Calculated properties

With PET-MAD-S 1.6 (machine-learned potential), we obtain for Ba₂Al₂O₅ (P4/mmm, no. 123) (at 20 GPa) a bulk modulus of 216 GPa.
Calculations on CrS (P6₃/mmc, no. 194) with PBEsol (remark: not the ground state) yield a bulk modulus of 93 GPa.
Calculations on La2CoNiC (P4/mmm) with MACE-MPA-0 (machine-learned potential) yield a bulk modulus of 91 GPa.
With PET-OMAD-S (machine-learned potential), we obtain for ZnPb₃S₄ (R-3m, no. 166) a bulk modulus of 60 GPa.